First-principles data

When a Mn_{Hf} center in monoclinic hafnium oxide in P21/c (charge -1, spin 2, about C1 symmetry, nucleus: O with 1 Mn at 1.88 Å and 2 Hf at 2.05 to 2.12 Å, 1.88 Å from the atom with the most spin) is calculated with hybrid DFT (HSE06), the l = 1 component of the spin population in the atom's PAW sphere is -0.016 electrons.

We ran hybrid DFT (HSE06) on the (N_{O} + Cu_{i}) complex in α-quartz silica in P3221 (charge +2, spin 1, about C1 symmetry, nucleus: O with 2 Si at 1.68 Å and 1 Cu at 1.91 Å, 3.75 Å from the atom with the most spin) and found that its l = 1 component of the spin population in the atom's PAW sphere is 0.030 electrons.

When a v_{Mg} center in rocksalt magnesium oxide (charge +1, spin 3/2, about C2v symmetry, nucleus: O with 6 Mg at 2.07 to 2.14 Å, 2.94 Å from the atom with the most spin, mean of 8 alike) is calculated with hybrid DFT (HSE06) (remark: HSE06, which gave the structure, may spread the hole too far), the l = 1 component of the spin population in the atom's PAW sphere is 0.026 electrons.

We ran hybrid DFT (HSE06) on an O_{i} center in HfZrO4 (HZO) in Pc (polar orthorhombic phase, Hf and Zr in alternate (001) planes, charge -1, spin 1/2, about C1 symmetry, nucleus: O with 1 O at 2.00 Å, 2 Zr at 2.07 to 2.09 Å and 1 Hf at 2.33 Å, part of the defect, 2.0 Å from the atom with the most spin) (remark: this charge is never the stable one) and found that its l = 1 component of the spin population in the atom's PAW sphere is 0.326 electrons.